{"compound": "ordered Sr0.5Ca1.5SnO4", "space_group": "Amm2, No. 38", "method": "DFT-HSE06", "remark": "doubtful: the cell and its end members may not have kept one structure", "mixing energy relative to Sr2SnO4 and Ca2SnO4 in the I4/mmm structure [meV per atom]": 7.079}